Within DFT-r2SCAN, an O atom (neighbours Ga at 1.87 Å (which has 5 O), Zn at 2.05 Å (4 O), In at 2.14 Å (6 O), Zn at 2.17 Å (5 O); 3.65 Å from the defect) at interstitial H (charge -1; as H on metal; nearest metals In at 1.9 Å, Zn at 1.9 Å, Zn at 2.5 Å, In at 3.2 Å and In at 3.3 Å) in amorphous InGaZnO4 (cooled at 3 K/ps) (remark: not checked against measurements; a learned potential made the glass; usually not the lowest form at this charge; includes a lasting rearrangement of the glass; without the cell's charged background, about 0.2 eV higher per unit of positive charge; with the core hole its sign may differ) is found to have an initial-state O 1s binding-energy shift (relative to its element's mean in the defect-free film) of -0.88 eV and an initial-state O 1s binding-energy shift (relative to the same atom without the defect) of -0.46 eV.